Al2GaNi2 (#156), (11-20) surface plane, 4.0 Å thin film | LDA | work function: 4.68 eV
molybdenum mononitride (MoN) (#194), (11-20) surface plane, 7.2 Å thin film | PBEsol | work function: 4.04 eV; vs experiment: MoN (phase not stated): work function = 5.33 eV (capacitor top electrode material)
hcp copper (#194), (0001) surface plane, 4.1 Å thin film | PBE+D3 | work function: 4.42 eV; vs experiment: Cu (Fm-3m): work function = 4.5 eV (approximate)
VTiSi4 (#22), (110) surface plane, 8.1 Å thin film | PBE | work function: 4.13 eV